First-principles data

Formula & Space group & Case & Theory & Full width at half maximum of the emission band at 300 K for electron capture at charge +1 [eV] \\
\hline
indium gallium zinc oxide & R3m & point defect Rh_Ga & HSE & 0.59 \\